## Fe$_2$Si (diiron silicide) (P4/mmm), (101)-oriented surface, d$_{slab}$ = 10.5 Å
BEEF-vdW results
magnetization M: 0.9 μB per atom

## intermetallic CoNi$_2$ (P$\bar{3}$m1), (0001)-oriented surface, d$_{slab}$ = 6.0 Å
DFT (PBEsol) results
magnetization M: 1.1 μB per atom

## intermetallic Fe$_2$Pd$_6$Cu (Fmmm), (001)-oriented surface, d$_{slab}$ = 11.6 Å
HSE06 hybrid DFT results
magnetization M: 1.0 μB per atom

## intermetallic VRh$_2$Ga (I4/mmm), (100)-oriented surface, d$_{slab}$ = 5.9 Å
HISS results
magnetization M: 0.5 μB per atom

## lanthanum nickel copper oxide (La$_2$NiCuO$_6$), (11$\bar{2}$0) thin film, around 11 angstroms thick, outermost oxygen swapped out for nitrogen
DFT (PBEsol) results
magnetization M: 0.2 μB per atom

## intermetallic TiMnFeAl (F$\bar{4}$3m)
DFT (PBEsol) results
magnetization M: 0.5 μB per atom

## intermetallic TaCo$_3$ (I4/mmm), (100)-oriented surface, d$_{slab}$ = 3.6 Å
HSE06 hybrid DFT results
magnetization M: 1.0 μB per atom

## CaFeNP (P4/nmm), (100)-oriented surface, d$_{slab}$ = 3.6 Å
r2SCAN meta-GGA results
magnetization M: 0.5 μB per atom

## U2Co2Sn (P4/mbm), (100) surface, 7.2 Å film
PBEsol+SOC results
magnetization M: 0.5 μB per atom

## PrCu2Ge2 (I4/mmm)
PBEsol+U results
magnetization M: 0.4 μB per atom

## Co$_3$Cr$_{12}$Nb$_4$NiTa$_4$ (C2/m)
r2SCAN meta-GGA results
magnetization M: 0.5 μB per atom

## intermetallic CrPt (P4/mmm)
HSE06 hybrid DFT results
magnetization M: 1.5 μB per atom

## CrSeI (Pmmn), sheet, 2 layers
rVV10 results
magnetization M: 1.0 μB per atom

## titanium manganese sulfide (TiMnS$_4$) (C2/m)
HSE06 hybrid DFT results
magnetization M: 0.5 μB per atom

## intermetallic Mn$_3$Ga (P6$_3$/mmc), (10$\bar{1}$0)-oriented surface, d$_{slab}$ = 8.8 Å
r2SCAN meta-GGA results
remark: not the ground state; doubtful: the cells may be in different spin or electronic states, so their differences needn't come from the stated change
magnetization M: 1.9 μB per atom

## Li$_3$Ni$_2$O$_6$Sb (C2/m), (010)-oriented surface, d$_{slab}$ = 4.5 Å
DFT (PBEsol) results
magnetization M: 0.3 μB per atom

## rubidium gadolinium selenide (RbGdSe$_2$) (R$\bar{3}$m)
HISS results
magnetization M: 1.8 μB per atom

## Br$_4$Cl$_2$ReTl$_2$ (C2/m), (001)-oriented surface, d$_{slab}$ = 11.8 Å
r2SCAN meta-GGA results
remark: not the ground state
magnetization M: 0.3 μB per atom

## magnesium manganese chloride (Mg$_2$MnCl$_6$) (C2/m)
PBEsol+SOC results
magnetization M: 0.6 μB per atom

## intermetallic RuCo$_2$CuAl$_4$ (I4/mmm), (100)-oriented surface, d$_{slab}$ = 7.9 Å
r2SCAN meta-GGA results
magnetization M: 0.2 μB per atom

## CrSnO4 (I-4m2), (100) surface, 5.7 Å film
r2SCAN meta-GGA results
magnetization M: 0.3 μB per atom

## intermetallic U$_2$OsAl$_3$ (P6$_3$/mmc)
LDA (VWN) results
magnetization M: 0.6 μB per atom

## intermetallic Ir$_3$Ni (P$\bar{6}$m2), (11$\bar{2}$0)-oriented surface, d$_{slab}$ = 5.4 Å
DFT (PBEsol) results
remark: doubtful
magnetization M: 0.1 μB per atom

## barium ruthenium oxide (BaRu$_2$O$_8$) (C2/m), (110)-oriented surface, d$_{slab}$ = 9.4 Å
DFT-LDA results
magnetization M: 0.2 μB per atom

## uranium iridium germanide (UIr$_2$Ge$_2$) (P4/nmm)
vdW-DF2 results
remark: not the ground state
magnetization M: 0.5 μB per atom

## LaCoPoO6 (P312), (11-20) surface, 5.2 Å film
PBEsol+SOC results
magnetization M: 0.2 μB per atom

## cesium magnesium chromium hydride (Cs$_2$MgCrH$_6$) (P$\bar{3}$m1)
LDA+SOC results
magnetization M: 0.2 μB per atom

## Li2TlMnBr6 (P-1), (100) surface, 10.4 Å film
DFT (PBEsol) results
magnetization M: 0.4 μB per atom

## barium vanadium oxide (BaVO$_3$) (R$\bar{3}$m)
r2SCAN+D3(BJ) results
magnetization M: 0.2 μB per atom

## rubidium titanium fluoride (Rb$_2$TiF$_5$) (Immm)
HSE06 hybrid DFT results
magnetization M: 0.1 μB per atom

## calcium cobalt oxide (Ca$_2$CoO$_3$) (Immm)
r2SCAN meta-GGA results
magnetization M: 0.2 μB per atom

## I$_4$MoOTl (C2), ultrathin sheet, 2-layer
r2SCAN+rVV10 results
remark: not the ground state
magnetization M: 0.1 μB per atom